Formula  System  Method  Remark  Quadrupole coupling C_Q of ¹⁷O [MHz]
amorphous InGaZnO4 quenched at 270 K/ps  O atom (bonded to 1 In, 1 Ga and 2 Zn; 2.49 Å from the defect) at interstitial H (charge +1; as a hydroxyl; nearest metals Ga at 2.4 Å, Zn at 2.4 Å, Zn at 2.6 Å, Zn at 2.9 Å and Zn at 3.2 Å)  LAK on r2SCAN geometries  such values missed their lab check; a learned potential made the glass  2.38